First-principles data

tetragonal GeO2, 300 K, relaxation-time approximation; HSE06 (partly with r2SCAN force constants) + Boltzmann transport (3- and 4-phonon and isotope scattering); phonon MFP Λ at κ_cum/κ_L = 10%: 9.5 nm; phonon MFP Λ at κ_cum/κ_L = 50%: 69 nm; phonon MFP Λ at κ_cum/κ_L = 90%: 1100 nm
gas-phase reaction AlMe2(nPr) → AlHMe2 + propene; transition-state theory on ωB97M(2)//PBE0-D3(BJ) (remark: not checked against measurements); log10 of the high-pressure-limit rate constant in s⁻¹ at 200 °C: -1.4; log10 of the high-pressure-limit rate constant in s⁻¹ at 300 °C: 1.1; log10 of the high-pressure-limit rate constant in s⁻¹ at 400 °C: 2.9
amorphous In-Ga oxide (In:Ga = 3:1), O atom (of a hydroxyl; neighbours Ga at 1.92 Å (which has 5 O), In at 2.14 Å (6 O), In at 2.25 Å (6 O); H at 1.021 Å; 1.02 Å from the defect) at interstitial H (charge +1; as a hydroxyl; nearest metals Ga at 2.4 Å, In at 2.5 Å, Ga at 2.5 Å, In at 2.5 Å and In at 2.6 Å); r2SCAN with a full core hole (remark: such values missed their lab check; a learned potential made the glass; the structure isn't a minimum in HSE06); shift in the O K-edge absorption threshold with respect to the same atom without the defect: 1.98 eV; shift of the intensity-weighted mean energy of the O K-edge absorption vs. the same atom with the defect absent: 0.98 eV
gas-phase reaction Si(tBu)(NMe2)3 → Si(NMe2)3 + tBu; PBE0-D3(BJ); d_reactant(Si-C), leaving ligand: 1.918 Å; total Mayer-Wiberg bond order to the leaving ligand: 0.77; relaxed force constant of the dissociating bond: 239 N/m; total Bader charge of the departing ligand in the reactant complex: -0.70 e; vertical bond dissociation energy, electronic energy only: 374 kJ mol⁻¹